Simulation summary

According to r2SCAN+rVV10, arsenic (As) in P-3m1 has a minimum As–As interatomic distance of 2.48 angstrom. At the DFT-r2SCAN level, scheelite-type potassium tetraoxoruthenate(VII) shows a dNN(Ru–O) of 1.72 angstrom and a dNN(K–O) of 2.79 angstrom. According to DFT-r2SCAN, Ca₂FePt₃Ge₄ in P-4m2 has a dNN(Fe–Ge) of 2.50 angstrom, a dNN(Pt–Ge) of 2.50 angstrom and a dNN(Ca–Ge) of 3.22 angstrom. According to r2SCAN+rVV10, Na2PbHgBr6 in R3 has a dNN(Hg–Br) of 2.76 angstrom, a dNN(Na–Br) of 2.87 angstrom and a dNN(Pb–Br) of 2.95 angstrom. At the DFT-r2SCAN level, Sr₅Ga₉ in Cmcm shows a minimum Ga–Ga interatomic distance of 2.70 angstrom and a dNN(Sr–Ga) of 3.17 angstrom. According to DFT-r2SCAN, CoIr3 in Pmm2 has a dNN(Co–Ir) of 2.65 angstrom and a minimum Ir–Ir interatomic distance of 2.67 angstrom. According to DFT-r2SCAN, BaAcBiO4 in Imma has a dNN(Bi–O) of 2.41 angstrom, a dNN(Ac–O) of 2.51 angstrom and a dNN(Ba–O) of 2.53 angstrom. According to r2SCAN+rVV10, C₈H₄MnO₄ in P2/c has a dNN(H–C) of 1.08 angstrom, a dNN(C–O) of 1.25 angstrom, a minimum C–C interatomic distance of 1.39 angstrom and a dNN(Mn–O) of 2.10 angstrom. According to DFT-r2SCAN, Pd6CuZn5 in Cmmm has a dNN(Pd–Zn) of 2.60 angstrom and a dNN(Pd–Cu) of 2.63 angstrom. At the DFT-r2SCAN level, Ba6RhAg3 in P21/c shows a dNN(Ba–Rh) of 3.02 angstrom and a dNN(Ba–Ag) of 3.32 angstrom. According to r2SCAN+rVV10, C₁₅H₁₇F₂NO₂ in P2₁ has a dNN(H–O) of 0.98 angstrom, a dNN(C–H) of 1.08 angstrom, a minimum C–C interatomic distance of 1.34 angstrom, a dNN(C–F) of 1.34 angstrom, a dNN(C–O) of 1.42 angstrom and a dNN(C–N) of 1.46 angstrom. According to DFT-r2SCAN, Mg₂NiPdAs₂ in Ibam has a dNN(Ni–As) of 2.42 angstrom, a dNN(Pd–As) of 2.63 angstrom and a dNN(Mg–As) of 2.67 angstrom. According to DFT-r2SCAN, Cd₂Re₂O₇ in Fd-3m has a dNN(Re–O) of 1.94 angstrom and a dNN(Cd–O) of 2.22 angstrom. At the r2SCAN+rVV10 level, C₁₁H₁₄Cl₃NO₆ in P2₁ shows a dNN(H–O) of 0.98 angstrom, a dNN(C–H) of 1.09 angstrom, a dNN(C–O) of 1.21 angstrom, a dNN(C–N) of 1.27 angstrom, a minimum C–C interatomic distance of 1.51 angstrom and a dNN(C–Cl) of 1.76 angstrom. According to DFT-r2SCAN, La₄P₃O₄ in Amm2 has a minimum P–P interatomic distance of 2.16 angstrom and a dNN(La–O) of 2.33 angstrom. At the DFT-r2SCAN level, BaPdCuSi in R3m shows a dNN(Cu–Si) of 2.49 angstrom, a dNN(Pd–Si) of 2.49 angstrom and a dNN(Ba–Cu) of 3.18 angstrom. According to r2SCAN+rVV10, Rb₅LaO₄ in Pmmn has a dNN(La–O) of 2.28 angstrom and a dNN(Rb–O) of 2.79 angstrom. According to DFT-r2SCAN, Ca₂TiNbN₄ in P2/m has a dNN(Nb–N) of 2.14 angstrom, a dNN(Ti–N) of 2.15 angstrom and a dNN(Ca–N) of 2.41 angstrom. According to DFT-r2SCAN, SrPtGa₃ in I4mm has a dNN(Pt–Ga) of 2.50 angstrom and a dNN(Sr–Ga) of 3.29 angstrom. According to DFT-r2SCAN, Ca₂PdAuN in P4/mmm has a dNN(Pd–N) of 1.99 angstrom, a dNN(Ca–N) of 2.44 angstrom and a dNN(Ca–Au) of 3.15 angstrom. At the r2SCAN+rVV10 level, Bi₂Te in I4₁/amd shows a dNN(Bi–Te) of 3.10 angstrom. At the DFT-r2SCAN level, RbKIrF₆ in P312 shows a dNN(Ir–F) of 1.95 angstrom, a dNN(K–F) of 2.61 angstrom and a dNN(Rb–F) of 2.84 angstrom. At the DFT-r2SCAN level, La₅Ni₂Au₂ in Cmce shows a minimum Ni–Ni interatomic distance of 2.61 angstrom, a dNN(La–Ni) of 2.79 angstrom and a dNN(La–Au) of 3.14 angstrom. According to DFT-r2SCAN, Sc₂MgZn₃ in P4/mmm has a dNN(Mg–Zn) of 2.86 angstrom and a dNN(Sc–Zn) of 2.86 angstrom.